PBEsol+D3 run on MgIn2Se4 in I-42m, no. 121 finished: calculated largest eigenvalue gap in the neighborhood of the Fermi level = 1.008 eV, calculated electronic gap between occupied and empty levels = 1.008 eV
r2SCAN+D3(BJ)-ATM run on Zr3Ti2N5 in I4/mmm finished: E_f = -1.9 eV atom⁻¹
HSE06 hybrid DFT run on ordered BiPTe0.75S0.25 in Pm, no. 6 finished: calculated energy band gap = 0.0 eV
r2SCAN meta-GGA run on LaNiGa3 in I4mm, no. 107, Zn-for-Ga substitution (6-fold site), 1 in 15 finished: unit-cell parameter a = 4.280 Å, unit cell dimension c = 10.21 Å, average bond length at the dopant site (2 nearest neighbors) = 2.455 Å, relative variation of the volume per atom = -0.144 %
HSE06 hybrid DFT run on SnTe in Pnma, no. 62, Ge-for-Sn substitution, 1 in 16 (remark: doubtful: it includes the strain energy of another functional's geometry) finished: ΔE_sub = 0.5 eV
r2SCAN+rVV10 run on rock-salt PbSe, Pt-for-Pb substitution, 6.25% Pt finished: calculated electronic gap between occupied and empty levels = 0.000 eV
r2SCAN meta-GGA run on MnCu2Al Heusler alloy in Fm-3m, Si substituting for Al, 25% Si finished: unit-cell parameter a = 5.884 Å, average bond length at the dopant site (8 nearest neighbors) = 2.501 Å, relative variation of the volume per atom = -1.078 %
DFT (PBEsol) run on Co3PtPd2 in P3m1, Zn substituting for Pd (site 1 of 2), 25% Zn finished: density of states N(E) averaged over approximately EF ± 0.4 eV = 1.030 states/eV per atom, spin polarization around the Fermi energy = -58.33 %, net magnetic moment of the simulation cell (spin only) = 11.8 Bohr magnetons, largest on-site spin moment = 1.949 Bohr magnetons